According to transition-state theory on optB88-vdW//r2SCAN+rVV10 (no better than guessing on published processes), the initial uptake of bis(tert-butylimido)bis(dimethylamido)molybdenum after the inhibitor (dimethylamino)trimethylsilane (100 Pa; a full layer wherever it stays) on clean TiN(100) vs. a-Al2O3 with 7.2 OH/nm² (10 Pa precursor partial pressure) (remark: r2SCAN+rVV10 missed its lab check on sticking probabilities; first steps on ideal surfaces, not a film's selectivity; one patch of a glass that a learned potential made; the slab has a lower form; this approach missed its lab check on selectivity) has a lg of the uptake rate on TiN(100) relative to that on Al2O3, at 150 °C of 23.3.